Simulation summary

Within DFT-LDA, BaMgGe in F-43m is found to have a mixing energy relative to Mg$_{2}$Ge and Ba$_{2}$Ge in the Fm$\bar{3}$m structure of 5.660 meV atom⁻¹.